| Crystal | Case | Functional | Remark | Result |
|---|---|---|---|---|
| R-3m B6O(0001) on Pn-3m SiC2N4(111) | - | r2SCAN+rVV10 with HSE06 band edges | - | valence band offset ΔE$_{v}$ (positive if lower in SiC$_{2}$N$_{4}$) 0.53 eV; conduction band offset ΔE$_{c}$ (positive if lower in SiC$_{2}$N$_{4}$) -2.23 eV |
| Sc(0001)/TaSi$_{2}$(10$\bar{1}$1) (C40 structure) interface | - | r2SCAN+rVV10 | this method failed its lab check | W$_{sep}$ 3.27 J/m^2; adhesion energy W$_{ad}$ (capped at twice the metal's surface energy) 3.00 J/m^2; Young's contact angle 0 ° |
| Ca$_{3}$WO$_{6}$(001)/Ba$_{4}$Ta$_{2}$O$_{9}$(0001) heterojunction | - | r2SCAN+rVV10 with HSE06 band edges | - | valence band offset ΔE$_{v}$ (positive if lower in Ba$_{4}$Ta$_{2}$O$_{9}$) -0.39 eV; conduction band offset ΔE$_{c}$ (positive if lower in Ba$_{4}$Ta$_{2}$O$_{9}$) -1.38 eV |
| amorphous HfO$_{2}$ with a crystalline IrMo overlayer, interfacial oxygen 2 nm⁻² | - | r2SCAN | a learned potential made the glass; this method failed its lab check | Φ$_{m}$,eff 4.637 eV |
| LaYO$_{3}$(110)/InGaN$_{2}$(100) [wurtzite (11-20)] heterojunction | - | r2SCAN+rVV10 with HSE06 band edges | - | valence band offset ΔE$_{v}$ (positive if lower in InGaN$_{2}$) -1.27 eV; conduction band offset ΔE$_{c}$ (positive if lower in InGaN$_{2}$) 3.49 eV |
| P in place of Si at the interface of C54-TiSi2(111) on Si(001) | 1.12×10¹⁴ per cm² | r2SCAN | an idealized interface; this method failed its lab check | electron Schottky barrier height 0.30 eV; hole Schottky barrier height 0.48 eV |
| P63/m Nb3S4(10-10) on I-42d AgAlS2(101) | - | r2SCAN+rVV10 | - | shortest interatomic distance across the interface 2.45 Å; interface dipole potential step ΔV -0.97 eV |
| LaN(100)/Te(10$\bar{1}$0) interface | - | r2SCAN+rVV10 | - | W$_{sep}$ 0.91 J/m^2; shortest interatomic distance across the interface 2.14 Å; interface dipole potential step ΔV -2.22 eV |
| Ta$_{3}$Al$_{2}$C(100)/Sc$_{2}$O$_{3}$(100) interface | - | r2SCAN+rVV10 | this method failed a lab check: work of separation | W$_{sep}$ 2.25 J/m^2 |
| Fm-3m ZrN(100) on Pmc21 ScAlN2(010) [wurtzite (10-10)] | - | r2SCAN+rVV10 | this method failed a lab check: work of separation | W$_{sep}$ 1.65 J/m^2 |
| amorphous GaInO$_{3}$ gate dielectric on SiGe$_{3}$ | - | r2SCAN | a learned potential made the glass; this method failed its lab check | insulator density 5.924 g/cm3; ε$_{inf}$ (insulator) 3.960 |
| MnPt(101)/BeSiN$_{2}$(100) interface | - | r2SCAN+rVV10 | this method failed a lab check: work of separation | W$_{sep}$ 3.17 J/m^2 |